DFT results

Calculations on a free-standing 2D crystal of WS3 (space group P4/ncc, #130) (1-layer) with DFT-PBE yield a CBM depth below vacuum of 4.69 eV.
With DFT-PBEsol, we obtain for the (110) surface of Mg2CdZnO4 (space group P4mm, #99) (d_slab = 8.8 Å) a CBM depth below vacuum of 3.62 eV.
With DFT (LDA), we obtain for the (10-10) surface of wurtzite AlP (d_slab = 13.4 Å) a CBM depth below vacuum of 4.14 eV.
With HSE03, we obtain for a free-standing 2D crystal of ordered Cd0.5Zn0.5Cl2 a CBM depth below vacuum of 3.50 eV.
With DFT (LDA), we obtain for a sheet of SbGaSe2Te (space group R3m) (1 layer) (remark: doubtful) a CBM depth below vacuum of 4.55 eV.
Measurements on ZrO2 (phase not stated) find an electron affinity of 2.5 eV. Calculations on the (100) surface of t-ZrO2 (d_slab = 9.1 Å) with DFT-HSE06 yield a CBM depth below vacuum of 1.71 eV.
In the lab, CdS (P63mc) shows an electron affinity of 4.5 eV (n-type). With PW91, we obtain for the (110) surface of zinc-blende CdS (space group F-43m, #216) (d_slab = 10.4 Å) a CBM depth below vacuum of 4.41 eV.
Calculations on a free-standing 2D crystal of WMoS3Se (space group Pm, #6) (1-layer) with optB86b-vdW (remark: doubtful) yield a CBM depth below vacuum of 4.33 eV.
With AM05, we obtain for the (11-20) surface of Al2AsBi (space group P3m1, #156) (d_slab = 10.7 Å) a CBM depth below vacuum of 3.58 eV.
Measurements on SnS2 (P-3m1) find an electron affinity of 4.16 eV (single crystal, 300 K, slight surface contamination, possible band bending, XPS and IPES). Calculations on a free-standing 2D crystal of 4H-SnS2 (2 layers thick) with PBEsol+D3 (remark: doubtful) yield a CBM depth below vacuum of 5.30 eV.
With DFT (LDA), we obtain for the (11-20) surface of InGaPSb (space group P3m1) (6.3 Å film) a CBM depth below vacuum of 4.78 eV.
Calculations on the (100) surface of Sr2ZrTiO6 (space group I4/m, #87) (d_slab = 8.4 Å) with DFT-PBEsol yield a CBM depth below vacuum of 3.14 eV.
When AlN (P63mc) is measured, the electron affinity is 1.9 eV. With HSE06@PBE, we obtain for the (110) surface of zinc-blende AlN (d_slab = 6.2 Å) a CBM depth below vacuum of 2.93 eV.
With DFT-PBE, we obtain for the (100) surface of Ga3P2As (space group Imm2, #44) (d_slab = 7.8 Å) a CBM depth below vacuum of 4.08 eV.
With DFT-HSE06, we obtain for a free-standing 2D crystal of CdSnCl6 a CBM depth below vacuum of 4.62 eV.
With DFT-PBEsol, we obtain for the (010) surface of In3PAsSb (space group Imm2, #44) (d_slab = 6.5 Å) a CBM depth below vacuum of 4.61 eV.
With DFT-r2SCAN, we obtain for the (010) surface of GaAl2P3 (space group Imm2, #44) (d_slab = 11.7 Å) a CBM depth below vacuum of 4.21 eV.
When CdSe (wurtzite, P63mc) is measured, the electron affinity is 4.95 eV (300 K). With PBE+D3(BJ), we obtain for the (10-10) surface of hexagonal CdSe (d_slab = 11.4 Å) a CBM depth below vacuum of 4.49 eV.
With WC, we obtain for the (001) surface of BaAg2SnS4 (space group I222, #23) (d_slab = 12.5 Å) a CBM depth below vacuum of 4.25 eV.
Calculations on the (11-20) surface of Zr2Co2PSb (space group R3m, #160) (d_slab = 4.2 Å) with DFT-PBE yield a CBM depth below vacuum of 3.43 eV.
Measurements on AgCl (Fm-3m) find an electron affinity of 3 eV. With HSE06@PBE, we obtain for the (10-10) surface of AgCl (space group P6_3mc, #186) (d_slab = 10.9 Å) a CBM depth below vacuum of 4.74 eV.
Calculations on the (001) surface of SnF2 (space group P4_12_12, #92) (d_slab = 8.5 Å) with HSE06@PBE yield a CBM depth below vacuum of 1.76 eV.
Calculations on the (11-20) surface of Pb2SnS2Te (space group P3m1) (6.5 Å film) with DFT-PBEsol yield a CBM depth below vacuum of 3.81 eV.
Calculations on the (100) surface of CsKH2F4 (space group I422, #97) (d_slab = 14.8 Å) with PBE+D3(BJ) (remark: doubtful: the cells may differ in a second way, such as a distortion that only some of them made, so their differences needn't come from the stated change) yield a CBM depth below vacuum of 1.06 eV.